First-principles data

Within r²SCAN+rVV10, KTlCl2 (P4/mmm) is found to have a magnetic moment of 0.00 μ_B/atom.
tetragonal Ba1 Cu4 Ga4 (I4/m) was studied in r2SCAN, where its magnetic moment equals 0.00 μ_B/atom.
rhombohedral Cd1 Ga2 Hf1 N4 (R3m) was studied in r²SCAN+rVV10, where its magnetic moment equals 0.00 μ_B/atom.
Within r²SCAN+rVV10, trigonal Sb1 Te2 (P3̄m1) is found to have a magnetic moment of 0.00 μ_B/atom.
Within r2SCAN, hexagonal B4 Sc1 Ti1 (P6/mmm) is found to have a magnetic moment of 0.00 μ_B/atom.
Within r2SCAN, Si2CN2H2 (Cmc21) is found to have a magnetic moment of 0.00 μ_B/atom.
Within r²SCAN+D4, tetragonal Sb2 V1 (I4/mcm) is found to have a magnetic moment of 0.00 μ_B/atom.
Within r²SCAN+D3, monoclinic Ba2 N2 Te1 (C2/m) is found to have a magnetic moment of 0.08 μ_B/atom.
tetragonal Ce1 O4 Se2 Th2 (I4mm) was studied in r2SCAN, where its magnetic moment equals 0.00 μ_B/atom.
Rh3PbB2 (P6/mmm) was studied in r²SCAN+rVV10, where its magnetic moment equals 0.00 μ_B/atom.
hexagonal Li2 Pd1 Pt1 (P6̄m2) was studied in r²SCAN+rVV10, where its magnetic moment equals 0.00 μ_B/atom.
trigonal Al2 As2 Cs2 O7 (P3̄m1) was studied in HSE06, where its magnetic moment equals 0.00 μ_B/atom.
Within r2SCAN, monoclinic ordered Cs₀.₅Rb₀.₅Br₃ (P2₁/m) is found to have a magnetic moment of 0.00 μ_B/atom.
Within r2SCAN, K2AuOH (P21/m) is found to have a magnetic moment of 0.00 μ_B/atom.
orthorhombic Co1 Ho1 Si2 (Cmcm) was studied in r2SCAN (remark: 4f moments left out), where its magnetic moment equals 0.00 μ_B/atom.
Within r2SCAN, orthorhombic Cd1 Pb1 Tl1 Y1 (Pmmm) is found to have a magnetic moment of 0.00 μ_B/atom.